DFT results

ωB97M(2)//PBE0-D3(BJ) gives the gas-phase reaction CrO2H2 → CrO2H + H (remark: not checked against measurements) a BDE_298 of 254.4 kJ/mol.
ωB97M(2)//PBE0-D3(BJ) predicts that the gas-phase reaction InEt2 → InEt + Et (remark: not checked against measurements) has a BDE_298 of 95.8 kJ/mol.
PBE0-D3(BJ) predicts that the gas-phase reaction AlCl(OH)2 → AlCl(OH) + OH (remark: not checked against measurements) has a BDE_298 of 509.4 kJ/mol and an entropy of reaction, ΔS_rxn (T = 298 K, P = 1 bar) of 156 J/(mol K).
PBE0-D3(BJ) predicts that the gas-phase reaction SnCl3I → SnCl2I + Cl has a BDE_298 of 334.2 kJ/mol and an entropy of reaction, ΔS_rxn (T = 298 K, P = 1 bar) of 148 J/(mol K).